Task: estimate the HISS result for alpha-Ga4GeO8.
Answer: calculated widest DOS gap near the Fermi level EF 5.638 eV and calculated highest occupied to lowest unoccupied eigenvalue gap 5.638 eV

Task: estimate the AM05+U result for an Ir_i^{0} center in Ir4Cu3O12 [Im-3] (simulation box of 38 atoms).
Answer: electronic DOS in a window of about ±0.4 eV centered on the Fermi energy 0.656 states/eV per atom

Task: estimate the HSE06 result for KClF2 [R-3m].
Answer: calculated energy band gap 5.25 eV

Task: estimate the PET-OMAD-S (machine-learned potential) result for Ag4Hg2SiGeSe4Te4 [C2].
Answer: mean atomic volume 28.2 Å3/atom

Q: What does r²SCAN give for Ag substituting for Mn (next to 1 Fe, 1 Mn, 8 Ni and 2 Pt) in Mn2Fe3Pt3Ni8 [Pm] (1 in 4)?
A: The electronic DOS in a window of about ±0.4 eV centered on the Fermi energy is 0.642 states/eV per atom, the spin polarization near the Fermi level is -50.33 %, the total magnetization of the cell is 43.6 Bohr magnetons and the max. atomic spin moment ms is 3.902 Bohr magnetons.

Q: What does HSE06 give for a (110)-oriented TiVO4 surface [I4_1md] (11.4 Å slab)?
A: The net magnetization is 0.17 Bohr magnetons per atom.

Task: estimate the r²SCAN result for the (101) surface of Y3Ge2 [P4/mbm] (7.3 Å film).
Answer: γ_surf 1.44 J/m2

Task: estimate the MACE-MPA-0 (machine-learned potential) result for a Co_La^{0} center in LaRh2CoB [P4/mmm] (30-site supercell, all Δμ = 0 relative to the elemental phases).
Answer: defect formation enthalpy ΔHf 3.40 eV

Q: What does EAM (force field) give for D022 MoNi3?
A: The elastic stiffness constant C11 is 136.2 GPa, the elastic stiffness constant C12 is 198.1 GPa, the elastic stiffness constant C13 is 127.4 GPa, the elastic stiffness constant C33 is 159.6 GPa and the elastic stiffness constant C44 is 90.52 GPa.

Q: What does SevenNet-l3i5 (machine-learned potential) give for a (101)-oriented Ba2Zn surface [I4/mcm] (5.5 Å slab)?
A: The γ_surf is 0.13 J/m2.

Task: estimate the LDA result for a (11-20)-oriented TiV3C2P2 surface [P3m1] (6.1 Å slab) (remark: doubtful: it includes the strain energy of another functional's geometry).
Answer: γ_surf 3.04 J/m2

Task: estimate the SOGGA result for a Va_Ti^{0} center (site 1 of 2) in Ti6CO2 [Pnnm] (simulation box of 36 atoms).
Answer: electronic DOS in a window of about ±0.4 eV centered on the Fermi energy 0.766 states/eV per atom